Simulation summary

crystal	system	functional	remark	result
amorphous oxide of Ga and Zn in the atomic ratio 5:1	O atom (neighbours Ga at 1.80 Å (which has 4 O), Ga at 1.81 Å (4 O); 3.35 Å from the defect) at an O vacancy (charge 0; the missing O was bonded to 3 Ga; nearest metals Ga at 1.5 Å, Ga at 1.7 Å, Ga at 2.4 Å, Ga at 3.1 Å and Ga at 3.4 Å)	r2SCAN with a full core hole	such values missed their lab check; a learned potential made the glass	oxygen K-edge absorption threshold shift ΔE relative to the same atom in the absence of the defect -0.76 eV; shift in the center of gravity of the O K-edge absorption relative to the same atom without the defect -0.49 eV
amorphous InGaZnO4 of low density (4.75 g/cm³)	O atom (of a hydroxyl; neighbours Ga at 1.81 Å (which has 4 O), Zn at 1.98 Å (4 O); H at 0.966 Å; 0.97 Å from the defect) at interstitial H (charge +1; as a hydroxyl; nearest metals Ga at 2.4 Å, Zn at 2.6 Å, Ga at 3.2 Å, In at 3.2 Å and Ga at 3.4 Å), 1 eV broadening, energy scale calibrated to ZnO's measured peak	r2SCAN with a full core hole	not checked against measurements; a learned potential made the glass; includes a lasting rearrangement of the glass	peak absorption cross section at the oxygen K edge (1st peak out of 2) 1.50 Mb; σ_abs at O K-edge peak 2 of 2 0.57 Mb
OH-terminated m-HfO2(-111) (terminal OH: 2.3 nm⁻², bridging OH: 2.3 nm⁻²)	C atom (in C4H13N2OZr; bonded to 3 H and N; one of 4 alike) of the adsorbed product of the step O-Zr(NMe2)3* + H2O → O-Zr(NMe2)2(OH)* + HNMe2 (earlier: Zr(NMe2)4 binds at O-H and loses NMe2 as HNMe2), coverage 0.76 per nm²	HSE06 ΔSCF on r2SCAN+rVV10 geometries	its lab check passed, but had no case like this; the product may have lower forms	BE(C 1s) relative to E_vac of the surface prior to adsorption (single-line experimental calibration) 290.33 eV
pristine (110) surface of rutile SnO2	ordered monolayer of the sulfonic acid C10H5F17O3S (R-SO3H → RSO3* + H*, R = 1H,1H,2H,2H-perfluorodecyl, H* on a surface anion), 3.11 molecules per nm², 2 per cell	optB88-vdW on rev-vdW-DF2 geometries	not checked against measurements; sensitive to the slab's thickness	energy change per molecule on reaction of the gas with the uncoated surface (negative if energy is released) -3.72 eV
otherwise clean GaAs(001)-c(4×4)α	reaction AsH2C(CH3)3(g) + Cl* → AsHC(CH3)3* + HCl(g) (exchange with a surface group; the molecule's H atom bonds to the surface group's Cl atom, and the rest of the molecule stays on the surface) at a surface Ga atom, a neighbouring As bears H, the dimer is the middle one of its block, 1.28 nm² cell	HSE06-D3(BJ)//r2SCAN+rVV10	not checked against measurements; the barrier may be largely the molecule's release from another site	activation barrier from the adsorbed state 1.78 eV; transition state energy with respect to the isolated reactants 0.45 eV
the reaction N(CH3)2* → CH3NCH2* + H* on Al-terminated Al3Ta(110) precovered with 17.2 Al per nm²	1.4 nm² cell	r2SCAN+rVV10//rev-vdW-DF2	the same calculation in rev-vdW-DF2 missed its lab check on clean surfaces' barriers; the surface itself rearranges; the barrier may be too high, as the path starts above the reactants' lowest state; the saddle has no imaginary mode on a rigid slab	activation energy of the reverse reaction from the separately adsorbed products 1.11 eV
Si atom occupying an Ru site in amorphous Ru80P20	mean over sites	r2SCAN	this method missed its lab check; a learned potential made the glass; sites were chosen for an easy hop of the host's atom	Q − Q_self for the vacancy hop, with Ru as the self-diffusing atom (barrier difference less binding) -0.45 eV
sapphire (Al2O3)	Y–C defect pair (YAl–CAl), charge 0, spin 1/2, about C1 symmetry, nucleus: O with 4 Al at 1.85 to 1.98 Å, 2.5 Å from the atom with the most spin	HSE06	-	isotropic part of the ¹⁷O hyperfine tensor -11.6 MHz; anisotropic ¹⁷O hyperfine coupling constant b (A∥ = a + 2b) -4.01 MHz; ¹⁷O CQ 2.55 MHz; electric field gradient asymmetry parameter 0.57; net spin within the atom's Voronoi cell 0.025 electrons; local s-channel spin population (PAW-sphere projection) 0.001 electrons